DFT results

With r2SCAN-D4//ωB97X-D3(BJ), we obtain for the gas-phase dissociative electron attachment e⁻ + In(CH2SiMe3)Cl2 → In(CH2SiMe3)Cl + Cl⁻ (remark: not checked against measurements) a 0 K thermochemical threshold energy of 0.28 eV.
With PBE0-D3(BJ)//ωB97X-D3(BJ), we obtain for the ligand redistribution SiH₂I₂(g) + AlCl₃(g) → SiHClI₂(g) + AlHCl₂(g) (remark: not checked against measurements) a ΔH_rxn at 298 K of 56.0 kJ mol⁻¹.
With LAK on r2SCAN geometries, we obtain for an O atom (bonded to 3 Ga; 3.29 Å from the defect) at an O vacancy holding one H (charge +1; as H on metal; the missing O was bonded to 3 Ga; nearest metals Ga at 1.8 Å, Ga at 1.9 Å, Ga at 2.4 Å, Ga at 3.3 Å and Ga at 3.6 Å) in glassy Ga₂O₃ (remark: such values missed their lab check; a learned potential made the glass) an oxygen-17 quadrupolar coupling C_Q of 5.10 MHz.
With r²SCAN, we obtain for a Zn atom (bonded to 4 O; 3.74 Å from the defect) at an O vacancy (charge 0; the missing O was bonded to 1 In, 1 Ga and 2 Zn; nearest metals Ga at 1.6 Å, In at 1.7 Å, Zn at 2.4 Å, Zn at 2.5 Å and Zn at 3.5 Å) in amorphous In-Ga-Zn oxide (In:Ga:Zn = 4:1:1) (remark: not checked against measurements; a learned potential made the glass; with the core hole its sign may differ) an initial-state Zn 1s binding energy relative to the average for zinc in the defect-free film of -0.07 eV and an initial-state Zn 1s core-level binding energy shift relative to the same atom in the defect-free structure of 0.19 eV.
Calculations on GaMe3 adsorbed on α-quartz SiO2(0001) with 9.7 geminal silanols per nm² (coverage 0.70 per nm², intact) with HSE06-D3//r2SCAN+rVV10 (remark: the same calculation in r2SCAN+rVV10 missed its lab check) yield an energy of adsorption, negative when adsorption is favorable of -0.67 eV.
With rev-vdW-DF2 on r2SCAN+rVV10 geometries, we obtain for a lone W atom on free-standing trigonal-prismatic (1H) monolayer MoS₂ with two O replacing the stacked S pair of one column (remark: not checked against measurements) an activation energy for penetration of the sheet from the site where it lands of 3.55 eV.
With r²SCAN, we obtain for the C interstitial near the SiO₂/4H-SiC(1-100) interface (0.2 Å into the 4H-SiC from interface 1, bonded to 1 C + 1 O at charge +2, bonded to 1 C + 1 O + 1 Si at charge -4, Fermi level at the VBM of 4H-SiC, against graphite) (remark: one site in one model; includes a wider rearrangement of the stack; its depth differs with its charge; not checked against measurements) an E_form(q = +2) of 0.50 eV, an E_form(q = -1) of 3.21 eV and an E_form(q = -2) of 6.21 eV.
Calculations on dissolved Ta in CuAl2 (space group I4/mcm) (rich limits set by the pure elements or spontaneous vacancies, ignoring other compounds) with r²SCAN (remark: this method missed its lab check) yield an activation energy for Al-vacancy-mediated diffusion at equilibrium under Cu-rich conditions, referenced to the most stable site of 1.99 eV and an equilibrium activation energy for diffusion by the Al vacancy mechanism, relative to its most stable site (Al-rich limit) of 2.23 eV.
With detailed balance with unit sticking on r2SCAN+rVV10//rev-vdW-DF2, we obtain for Ir(CH₂CHCH₂)₃ on Al/Ir-terminated IrAl(110) (remark: the same calculation in rev-vdW-DF2 missed its lab check on binding energies) a log10(k_des/s⁻¹) at 200 °C of 8.3, a log10(k_des/s⁻¹) at 300 °C of 10.0 and a log10(k_des/s⁻¹) at 400 °C of 11.1.
With transition-state theory on optB88-vdW//r2SCAN+rVV10, we obtain for the reaction [C4H10O3P]* + Ru(tmm)(CO)3 → [C4H10O3P]Ru(tmm)(CO)2* + CO (Ru(tmm)(CO)3 = tricarbonyl(trimethylenemethane)ruthenium) at a full inhibitor layer of butylphosphonic acid (bound by BuPO3H2 + OH* → PC4H10O3* + H2O; 5.4 per nm²) on amorphous Al₂O₃ surface bearing 7.2 OH groups per nm² (1.11 nm² cell, gas at 10 Pa) (remark: not checked against measurements; from a constrained structure, not a true saddle; one patch of a glass that a learned potential made; the final products' energy is unknown; the reference layer relaxed to a lower form; the slab has a lower form; with estimated vibrations) a log10 of the net turnover frequency in s⁻¹ at 150 °C, neglecting competing reactions of -39.0, a log10 of the net turnover frequency in s⁻¹ at 250 °C, neglecting competing reactions of -31.9 and a log10 of the net turnover frequency in s⁻¹ at 350 °C, neglecting competing reactions of -27.0.
Calculations on ZrO₂:(Y,Nb) in the polar Pca2₁ phase, on 12.5% and 12.5% of cation sites respectively (stress-free, one quasi-random Zr24Y4Nb4O64 cell, uniform polarization reversal with the polar and spacer layers swapping roles) with HSE06 on r2SCAN+rVV10 geometries yield a calculated electronic band gap (at the transition state) of 4.7 eV.
Calculations on an In atom (bonded to 5 O; 2.82 Å from the defect) at an O vacancy (charge +2; the missing O was bonded to 2 In, 1 Ga and 1 Zn; nearest metals In at 2.0 Å, Zn at 2.1 Å, Ga at 2.3 Å, In at 2.8 Å and In at 2.8 Å) in amorphous InGaZnO4 (cooled at 3 K/ps) with LAK on r2SCAN geometries (remark: such values missed their lab check, which had only other elements; a learned potential made the glass; includes a lasting rearrangement of the glass) yield a quadrupole coupling constant C_Q of ¹¹⁵In of 85 MHz.
Calculations on Ta(HI)(NH)I adsorbed on N-terminated ε-TaN(10-11) with rev-vdW-DF2 yield a shortest adsorbate-to-substrate Ta–N bond distance of 2.11 Å, a shortest adsorbate-surface Ta-Ta bond length of 2.73 Å, a shortest adsorbate-to-substrate I–Ta bond distance of 2.91 Å, a shortest adsorbate-to-substrate N–Ta bond distance of 2.16 Å, a maximum Ta–I bond distance in the adsorbate of 2.87 Å and an adsorbate I–H bond length of 1.72 Å.
With ωB97M-V//ωB97X-D3(BJ), we obtain for gaseous MgCl(OH) (name: chloro(hydroxo)magnesium) an energy of the relaxed cation relative to the cation at the neutral geometry of -0.48 eV and an energy change of the anion on relaxation from the neutral geometry of -0.44 eV.
Calculations on the reaction MoO2Br2 → MoO2Br2* (between the inhibitors) at a full inhibitor layer of bis(dimethylamino)dimethylsilane (bound by SiMe2(NMe2)2 → SiC6H17N2* + ½ H2; 2.0 per nm²) on pristine Mo(110) (1.54 nm² cell, gas at 10 Pa) with transition-state theory on rev-vdW-DF2//r2SCAN+rVV10 (remark: not checked against measurements; from a constrained structure, not a true saddle; the adsorbed precursor is ionized, so this holds only at about one per cell; the inhibitors move aside, over an unknown barrier; the top may be a constrained point on the way into the layer; with estimated vibrations) yield a log10 of the rate constant from the adsorbed state in s⁻¹ at 400 °C of 9.6.
Calculations on the conversion of HF and SiH₂(OH)(SiH₂OH) to SiH₂F(OH) and SiH₃(OH) in an aqueous medium (undissociated molecules at 1 mol/L in pure water, no explicit solvent) with ωB97M-V/SMD//B3LYP-D4 (remark: checked against only a few measurements; the continuum hydrates HF too weakly) yield a ΔrG(25 °C) of -162.4 kJ mol⁻¹ and a reaction electronic energy of -156.7 kJ mol⁻¹.